DFT results

Calculations on ordered CsBeBr₂.₅Cl₀.₅ [Cm] with HSE (remark: doubtful: it includes the strain energy of another functional's geometry) yield an energy of mixing ΔE_mix (reference states: CsBeCl₃ and CsBeBr₃, both in space group Cmc21) of 0.450 meV atom⁻¹.